First-principles data

CuPbAsS3 in Pmn21, neutral As vacancy (site 2 of 2), 24-atom cell, from the pure elements; r2SCAN+rVV10 (remark: doubtful: it includes the strain energy of another functional's geometry); formation energy 2.72 eV
Al8PAs5Sb2 in Cm, monoclinic, neutral vacancy on the Al sublattice (site 4 of 8), 32-atom cell, from the pure elements; PBEsol (remark: doubtful); formation energy 2.90 eV
LaPt3Sn in P4mm, neutral La vacancy, 30-atom cell, from the pure elements; mBEEF (remark: doubtful: it includes the strain energy of another functional's geometry); formation energy 5.08 eV
GeSiN2O in Pmm2, orthorhombic, neutral vacancy on the O sublattice (next to 2 Si), 40-atom cell, from the pure elements; MACE-MPA-0 (machine-learned potential); formation energy 5.82 eV